TiVCu2Ge4 [P4mm]
functional: DFT (PBEsol)
c33: 213.0 GPa
c44: 97.09 GPa
Poisson's ratio (Voigt–Reuss–Hill average): 0.246
polycrystalline longitudinal elastic wave velocity v_l: 5.769 km s⁻¹
polycrystalline shear wave velocity: 3.350 km s⁻¹
Debye temperature (elastic): 457.9 K

SnPbSeTe [Pmm2]
functional: DFT-LDA
remark: doubtful: it includes the strain energy of another functional's geometry
formation enthalpy: -0.35 eV per atom

Hf2Zr2O [P-3m1]
functional: DFT-LDA
cell volume per atom: 17.7 Å³/atom

Sc3HfTa2P6 [C2/m]
functional: r2SCAN meta-GGA
mass density: 6.823 g cm⁻³
average nearest-neighbor distance: 2.551 Å
lattice parameter a: 6.299 Å
lattice constant b: 11.00 Å
c: 6.410 Å
lattice angle β of the conventional cell: 109.3 deg

A15 V3Sn [Pm-3n], -0.5% biaxial strain in the (001) plane
functional: r2SCAN meta-GGA
mass density: 7.544 g cm⁻³
average nearest-neighbor distance: 2.525 Å
shortest center-to-vertex distance in the Sn coordination polyhedron: 2.750 Å
d_max from Sn to its first coordination shell: 2.761 Å
out-of-plane strain ε_⊥ for the (001) orientation: 0.446 %

TaPd [P4/nmm], +0.8% [100] uniaxial strain
functional: r2SCAN meta-GGA
mean density of states in a window of roughly ±0.2 eV centred on E_F: 0.506 states/eV per atom
⟨v_F⟩: 4.758 10⁵ m/s
ΔE vs. the undeformed cell: 0.325 meV atom⁻¹
uniaxial normal stress (compression negative): 0.838 GPa

TaNi2Si2 [I4/mmm], constrained to the HfNi2Si2 lattice
functional: MACE-MPA-0 (machine-learned potential)
lowest Γ-point phonon frequency excluding acoustic modes (imaginary reported as negative): 63.63 1/cm

CaSb2ZrO6 [R3]
functional: TM
remark: doubtful
harmonic average of the effective mass of holes over crystal directions: 9.263 m₀

MgZnTe2 [Pmn21]
functional: DFT-LDA
calculated min. direct gap: 1.764 eV

La4Sb2S3 [P-3m1]
functional: DFT-LDA
harmonic average of the effective mass of holes over crystal directions: 0.451 m₀

CsCdTlF4 [I4mm]
functional: DFT (PBEsol)
calculated band gap: 3.82 eV

SrAlGaB2O7 [R3], -3% (0001) biaxial strain
functional: r²SCAN0
calculated band gap: 7.21 eV

V3Te [Pm-3m]
functional: r2SCAN meta-GGA
formation enthalpy: 0.00 eV per atom

BaSr3Ga4Si4 [P-6m2]
functional: PET-OMAD-S (machine-learned potential)
cell volume per atom: 23.8 Å³/atom

Bi2ScAlO6 [R3], +1.5% (0001) biaxial strain
functional: r2SCAN meta-GGA
calculated min. direct gap: 3.534 eV

C2BiO3 [C2/m]
functional: r²SCAN+D3(BJ)
remark: without LO-TO splitting
highest optical phonon frequency at Γ: 1814 1/cm

Ti6InGaN2 [Fm-3m]
functional: vdW-DF3-opt1
mean density of states in a window of roughly ±0.4 eV centred on E_F: 1.092 states/eV per atom
Γ-point frequency of the computational cell's topmost phonon branch: 632.1 1/cm

CaMnS2O8 [C2/m]
functional: DFT (PBEsol)
cell volume per atom: 12.9 Å³/atom

Hg4STe3 [R3m]
functional: r2SCAN meta-GGA
remark: without LO-TO splitting
highest optical phonon frequency at Γ: 236 1/cm

Sc3Bi2AgSe8 [R3m]
functional: r2SCAN meta-GGA
calculated band gap: 1.45 eV

Sc3Ni2Zn [P4/mmm], +1.2% (100) biaxial strain
functional: HSE06 hybrid DFT
calculated band gap: 0.00 eV

ScSeCl [Pmmn]
functional: AK13
direction-averaged optical dielectric constant: 5.216
n_∞ (orientational average): 2.284

MgZrGa2 [P4/mmm]
functional: vdW-DF-C09
formation enthalpy: -0.48 eV per atom

AlZn3P2 [C2/m]
functional: PET-MAD-S 1.6 (machine-learned potential)
formation enthalpy: 0.14 eV per atom